Calculated properties

crystal  symmetry  system  method  remark  surface formation energy [J/m2]
monoclinic GaZn3Mg8Se12  Cm  (4 0 -1) facet  r2SCAN meta-GGA  may be polar  0.53
triclinic Sc31AgSe32S16  P-1  (1 -1 1) facet  r2SCAN meta-GGA  -  0.52
trigonal Ta3Sc5B4C6  P3m1  (01-12) facet  r2SCAN meta-GGA  -  2.54
tetragonal Pd9S  I4/mmm  (0 0 1) facet  r2SCAN+rVV10  -  0.28
monoclinic In2HgLi2S5  Cm  (3 1 2) facet  r2SCAN meta-GGA  -  0.50
monoclinic MgBi2Te4  C2/m  (1 0 1) facet  r2SCAN+rVV10  -  0.32
Zr15Ag2Hg2Sn  P42/m  (110) surface  r2SCAN+rVV10  -  2.05
monoclinic Nb8La3O24  C2/m  (1 0 0) facet  r2SCAN meta-GGA  -  1.04
monoclinic GaAg11GdAs3Se16  Cm  (0 0 1) facet  r2SCAN meta-GGA  perhaps lowered by a distortion  0.24
monoclinic SnCd14Te16  Cm  (1 1 -1) facet  r2SCAN+rVV10  may be polar  0.39
orthorhombic Ti2SrO5  Pbam  (1 1 1) facet  r2SCAN meta-GGA  -  1.01
orthorhombic PaLiO3  C2221  (0 2 1) facet, same facet, different termination  r2SCAN+rVV10  -  0.80
cubic Al3Ca  Pm-3m  (2 2 1) facet  r2SCAN meta-GGA  -  0.68
tetragonal AlGaRe  I4mm  (0 0 1) facet  r2SCAN meta-GGA  -  1.20
Zr3Au2C2  R-3m  (0001) surface  r2SCAN meta-GGA  -  0.86
orthorhombic GaCuSr  Pnma  (1 0 1) facet  r2SCAN meta-GGA  -  0.53
V3Co4Be7Si  Fm-3m  (110) surface  r2SCAN meta-GGA  -  2.80
tetragonal SnTa7O  I-4m2  (1 1 0) facet  r2SCAN meta-GGA  -  2.12
tetragonal Zn2GeSiAs4  I-4  (2 1 1) facet  r2SCAN meta-GGA  -  0.81
tetragonal WTi4B2HTe  I4/mcm  (0 0 1) facet  r2SCAN meta-GGA  -  1.09
tetragonal Fe9LaSi4  I4/mcm  (1 0 1) facet  r2SCAN meta-GGA  -  2.00
AgAlO2  P63/mmc  (20-21) surface  r2SCAN meta-GGA  may be polar  1.27
tetragonal Ru2VSc  P4/mmm  (3 1 0) facet  r2SCAN meta-GGA  -  2.43
orthorhombic Al2LaAs3  Cmc21  (1 0 0) facet  r2SCAN meta-GGA  perhaps lowered by a distortion  0.61
monoclinic Zr2SiAsSe2  P21/m  (0 0 1) facet  r2SCAN meta-GGA  -  0.17
Sr7Sn23Sb2O32  P1  (210) surface  r2SCAN meta-GGA  may be polar  0.42
KBaSiTe3  C2/m  (001) surface  r2SCAN meta-GGA  may be polar  0.54
SrAl2ThO6  P4/nbm  (100) surface  r2SCAN meta-GGA  -  1.48
trigonal NbAlTe2  P-3m1  (01-11) facet  DFT (PBEsol)  perhaps lowered by a distortion  0.34
orthorhombic MgSrO2  Pnma  (1 0 1) facet  r2SCAN meta-GGA  -  1.15
cubic Pd3NiSc4  Im-3m  (1 1 1) facet, NSP calculation  r2SCAN meta-GGA  -  1.50
TiTe3  P21/m  (10-3) surface  vdW-DF-cx  perhaps lowered by a distortion  0.32